First-principles data

* NiVCl6 (space group R3), double counting: following, kelvin: 600: PBEsol+DMFT at 600 K, paramagnetic maximum single-axis long-lived local moment of the paramagnetic phase from DMFT 1.80 μB
* LiCa3OsO6 (space group R-3c), double counting: following, kelvin: 600: r2SCAN+DMFT at 600 K, paramagnetic maximum single-axis long-lived local moment of the paramagnetic phase from DMFT 2.32 μB
* tenorite (copper monoxide), double counting: following, bands: pbesol, kelvin: 600: PBEsol+DMFT at 600 K, paramagnetic maximum single-axis long-lived local moment of the paramagnetic phase from DMFT 0.83 μB, largest unscreened (instantaneous) local moment along one axis within DMFT 0.94 μB
* AgVF$_{7}$ (space group No. 74), double counting: following, bands: pbesol, kelvin: 600: PBEsol+DMFT at 600 K, paramagnetic maximum single-axis long-lived local moment of the paramagnetic phase from DMFT 0.84 μB, largest unscreened (instantaneous) local moment along one axis within DMFT 0.94 μB